Calculated properties

MoCrAl(1 1 0) slab (I4mm), film thickness 6.6 Å; PW91 (remark: doubtful: it includes the strain energy of another functional's geometry); surface energy per unit area: 2.22 J/m^2
Mg3Zn2O5(1 0 0) slab (C2/m), film thickness 17.3 Å; LDA (remark: doubtful: it includes the strain energy of another functional's geometry); surface energy per unit area: 3.22 J/m^2
B20 NiSi(0 0 1) slab (P2_13), film thickness 6.7 Å; r2SCAN+rVV10 (remark: doubtful: it includes the strain energy of another functional's geometry); surface energy per unit area: 1.22 J/m^2
PdNiSi2(0 1 0) slab (Pmn2_1), film thickness 21.5 Å; GGA-PBEsol; surface energy per unit area: 1.94 J/m^2
MgZnSe2 (R3m), (11-20) surface, 10.2 Å film; GGA-PBEsol; surface energy per unit area: 0.44 J/m^2
rocksalt SnTe(0 0 1) slab, film thickness 6.3 Å; PET-OMat-S (machine-learned potential); surface energy per unit area: 0.08 J/m^2
CoAg (P-6m2), (11-20) surface, 5.4 Å film; GGA-PBE; surface energy per unit area: 1.03 J/m^2
MgZnO2 (R3m), (11-20) surface, 9.8 Å film; rigid-ion Morse (force field); surface energy per unit area: 1.28 J/m^2